DFT results

TASK gives Mn substituting for Cu (site 2 of 2) in Y2Cu2Te [P-6m2] (25% Mn) (remark: doubtful) a total spin moment ms of the cell of 3.373 μ_B.

DFT-HSE06 predicts that GaSeTe [P1] has a V/N of 28.5 Å³/atom.

DFT-PBEsol gives V2MoGe6 [C222] a bulk modulus B0 of 160 GPa.

r2SCAN+D3(BJ) predicts that a neutral sulfur interstitial in TaW3S7Se [Cm] (24-atom simulation cell) (remark: doubtful: the cells may differ in a second way, such as a distortion that only some of them made, so their differences needn't come from the stated change) has a maximum host-atom displacement of 1.043 Å.